- K₄AgAuBi₂ (space group C2/m), +1% biaxial strain in the (100) plane: GGA-PBEsol volume 34.8 Å³/atom
- YNbSe₂Te₂ (space group P6̄m2): DFT-LDA density of states within about 0.2 eV of the Fermi level 0.972 states/eV per atom
- Ti₅VO₁₀ (space group Amm2), +3% biaxial strain in the (001) plane, other dimensions held: GGA-PBEsol mean distance to the nearest neighbour 1.955 Å, shortest distance from V to its first shell of neighbours 1.973 Å, longest distance from V to its first shell of neighbours 2.158 Å
- lithium bismuthate (space group R3̄c): HSE06@PBE calculated smallest direct gap 1.523 eV; vs expt.: LiBiO3 (Pccn): optical gap = 1.8 eV (diffuse reflectance)